First-principles data

zinc-blende GaAs (F-43m), Ge on As's site, charge -1
functional: PBEsol
distance from Ge to Ga (the 4 nearest Ga): 2.41 Å
stretching force constant between Ge and Ga (the 4 nearest Ga): 7.4 eV/Å²

cubic gallium(III) phosphide, Ge_{P} defect, q = -1
functional: PBEsol
distance from Ge to Ga (the 4 nearest Ga): 2.38 Å
stretching force constant between Ge and Ga (the 4 nearest Ga): 8.3 eV/Å²